First-principles data

We ran DFT (r2SCAN) on tetragonal TiW₅Al₂ [P4̄m2, tetragonal] and found that its electronic density of states near the Fermi level (within about 0.4 eV) is 0.509 states/eV per atom.
When orthorhombic Y₄Pd₃Ge [Pmm2, orthorhombic] is calculated with hybrid DFT (HSE06), the electronic density of states near the Fermi level (within about 0.4 eV) is 0.555 states/eV per atom.
We ran DFT (r2SCAN) on a Sc atom occupying a Zr lattice site in orthorhombic ZrIrGa₂ [Cmcm, orthorhombic] (site fraction 1/8) and found that its electronic density of states near the Fermi level (within about 0.4 eV) is 0.455 states/eV per atom.
When monoclinic HfVSe₄ [P2₁/m, monoclinic] is calculated with HSE06+D3(BJ) (remark: doubtful: the run may have ended in a false, metastable or unconverged electronic or spin state), the electronic density of states near the Fermi level (within about 0.4 eV) is 0.248 states/eV per atom.
We ran WC on a neutral Ti vacancy in Ag2CuTiS4 [I-42m] (40-atom cell) (remark: doubtful: the average over energy may be far from the value at the Fermi level itself, and can even change the other way) and found that its electronic density of states near the Fermi level (within about 0.4 eV) is 0.586 states/eV per atom.
When tetragonal YInAl₂ [P4/mmm, tetragonal] is calculated with DFT (PBEsol), the electronic density of states near the Fermi level (within about 0.4 eV) is 0.361 states/eV per atom.
When a neutral Br-on-Au antisite in K2AuBr4 [P4/mmm] (28-atom cell) is calculated with hybrid DFT (HSE06), the electronic density of states near the Fermi level (within about 0.4 eV) is 0.297 states/eV per atom.
We ran hybrid DFT (HSE06) on Au substituting for Ag in BaMg2AgZn [I4mm] (1 in 9) and found that its electronic density of states near the Fermi level (within about 0.4 eV) is 0.575 states/eV per atom.
We ran hybrid DFT (HSE06) on a neutral Pt monovacancy (site 3 of 4) in monoclinic La₃Pt₈Zn [Cm, monoclinic] (36-site supercell) and found that its electronic density of states near the Fermi level (within about 0.4 eV) is 0.365 states/eV per atom.
When Ta substituting for Ti (next to 9 Pd and 5 Ti) in Ti3Pd5 [P4/mmm] (1 in 12) is calculated with DFT (PBEsol), the electronic density of states near the Fermi level (within about 0.4 eV) is 0.781 states/eV per atom.
When a Sr atom occupying a Zr lattice site in 1T-ZrTe₂ [P3̄m1, trigonal] (site fraction 1/9) is calculated with vdW-DF-cx (remark: doubtful), the electronic density of states near the Fermi level (within about 0.4 eV) is 0.324 states/eV per atom.
When a Nb atom occupying a Hf lattice site in tetragonal Hf₂Ge [I4/mcm, tetragonal] (site fraction 1/16) is calculated with DFT (r2SCAN), the electronic density of states near the Fermi level (within about 0.4 eV) is 0.376 states/eV per atom.